When I-adsorbed InP(110) (θ = 10.9 I/nm², initially adsorbate-free surface) (cell area 1.47 nm²) is calculated with r²SCAN+rVV10 (remark: a rebuilt layer, which a real surface needn't reach; from a provisional projection), the bond-averaged ICOHP before surface treatment for the retained back bonds to phosphorus of a raised surface indium atom binding 4 added I is -5.07 eV and the average ICOHP of the intact In–P back bonds after modification for a lifted surface In atom bonded to 4 added I is -3.50 eV.